DFT results

Y3Ag4Sn4 in Immm, #71, (1 2 1) face, terminated by Ag over Sn by r2SCAN meta-GGA -> electron work function 4.15 eV
Sc3As2 in Pnma, #62, (1 0 1) face, terminated by Sc over Sc and ScAs2 by r2SCAN meta-GGA -> electron work function 3.07 eV
tetragonal Fe3B in I-4, #82, (1 0 0) face, terminated by Fe over B by r2SCAN meta-GGA -> electron work function 4.26 eV
YMnRuSi2 in I-4m2, (101) surface, ending in Mn over Si by r2SCAN meta-GGA -> electron work function 4.11 eV
LaCu7O12 in Im-3, #204, (1 1 0) face, terminated by 2 O over Cu4O2 by r2SCAN meta-GGA -> electron work function 6.69 eV
NdPd2O4 in I4_1/a, #88, (1 0 1) face, terminated by O over O and 3 Pd by r2SCAN meta-GGA -> electron work function 5.83 eV
MgTi4N5 in Immm, #71, (0 1 1) face, terminated by a half layer of Mg over N by r2SCAN meta-GGA -> electron work function 3.65 eV
Y2FeGaC in P4/mmm, (110) surface, ending in FeGaC over 2 Y by r2SCAN meta-GGA -> electron work function 4.65 eV
Cu2As in P4/nmm, (001) surface, ending in Cu over As by r2SCAN meta-GGA -> electron work function 4.86 eV
BaAgAuBi2 in P2_1/m, #11, (0 1 0) face, terminated by BaAgAuBi2 over BaAgAuBi2 by r2SCAN+rVV10 -> electron work function 3.89 eV
Fe7Pt in Im-3m, #229, (2 1 1) face, terminated by Fe3Pt over 4 Fe by r2SCAN meta-GGA -> electron work function 4.25 eV
hexagonal Ti5Si3, (0001) face, terminated by Ti3Si3 over 2 Ti by r2SCAN meta-GGA -> electron work function 4.33 eV [observed: Ti5Si3 (P63/mcm): work function = 3.71 eV]